1. hydroxylated α-Al₂O₃(0001) slab carrying 15.3 bridging OH groups per square nanometer of surface, C atom (in C8H17Cu2N2; bonded to 3 H and C; C-C 1.51 Å) of the adsorbed product of the step O-H* + [Cu(iPr-amd)]2 → O-Cu2(iPr-amd)* + HiPr-amd (iPr-amd = N,N'-diisopropylacetamidinato), 0.73 nm⁻² coverage: PBEsol ΔSCF on r2SCAN+rVV10 geometries (remark: not checked against measurements; the product may have lower forms) core-level C 1s binding-energy shift (relative to C bonded to 3 H and C in gaseous [Cu(iPr-amd)]2, C-C 1.53 Å) -0.10 eV
2. bare Mo(110) surface, C atom (bonded to 3 C, and to Mo of the surface) of intact adsorbed Ru(EtCp)2, 0.89 nm⁻² coverage: RPBE ΔSCF on r2SCAN+rVV10 geometries (remark: not checked against measurements; partly dissociated, with a bond stretched by over 18%) core-level C 1s binding-energy shift (relative to C bonded to 3 C and Ru in gaseous Ru(EtCp)2, after adding the adsorbate-free surface's work function) -0.89 eV
3. α-cristobalite SiO₂(101) surface with 4.9 single silanol groups per nm², C atom (in a molecule with no bond to the surface; bonded to 3 C and Ir) of intact adsorbed (1,5-cyclooctadiene)(ethylcyclopentadienyl)iridium, 0.61 nm⁻² coverage: PBEsol ΔSCF on r2SCAN+rVV10 geometries (remark: not checked against measurements) core-level C 1s binding-energy shift (relative to C bonded to 3 C and Ir in gaseous Ir(EtCp)(cod)) 0.19 eV
4. clean monoclinic ZrO₂(1̄11) surface, C atom (bonded to 2 H, N and C; one of 3 alike) of intact adsorbed Zr(NEtMe)4, 0.75 nm⁻² coverage: HSE06 ΔSCF on r2SCAN+rVV10 geometries (remark: not checked against measurements) ΔBE C 1s vs. C bonded to 2 H, N and C in Zr(NEtMe)4(g) -0.47 eV
5. 4H-SiC, vanadium substituting for silicon next to silicon on the carbon site, 4H polytype, charge +3, on the C site with 4 Si at 1.88 to 1.90 Å, atom: C with 4 Si at 1.92 to 1.99 Å and 1 V at 2.08 Å, 2.1 Å from the defect: r2SCAN ΔSCF (remark: such values missed their lab check) C 1s binding energy shift with respect to the corresponding site in the pristine bulk 1.87 eV, C 1s core-level binding energy shift relative to the average over C sites in the perfect crystal 1.84 eV, C 1s BE shift due to initial-state effects, relative to the same lattice site in the pristine bulk 2.21 eV, final-state contribution to the C 1s core-level shift relative to the same site in the perfect crystal -0.34 eV
6. hydroxylated monoclinic HfO2(-111), with 2.3 terminal OH and 2.3 bridging OH per nm², C atom (in C8H20N2OTa; bonded to 2 H, N and C; one of 2 alike) of the adsorbed product of the step O-Ta(NtBu)(NEt2)2* + H2O → O-Ta(NtBu)(NEt2)(OH)* + HNEt2 (earlier: Ta(NtBu)(NEt2)3 binds at O-H and loses NEt2 as HNEt2), coverage 0.76 per nm²: PBEsol ΔSCF on r2SCAN+rVV10 geometries (remark: not checked against measurements; the product may have lower forms) core-level C 1s binding-energy shift (relative to C bonded to 2 H, N and C in gaseous Ta(NtBu)(NEt2)3, a mean over 6 such atoms) 0.15 eV
7. H-terminated Si(100)-(2×1) (one H per dimer atom), C atom (in C11H21O2; bonded to 4 C; one of 2 alike) of reacted 2,2,6,6-tetramethyl-3,5-heptanedione (enol) (turned into C11H21O2 (with H from the slab, on Si)), 0.42 nm⁻² coverage: HSE06 ΔSCF on r2SCAN+rVV10 geometries (remark: not checked against measurements; other products may be lower) core-level C 1s binding-energy shift (relative to C bonded to 4 C in gaseous Hthd, a mean over 2 such atoms) -1.36 eV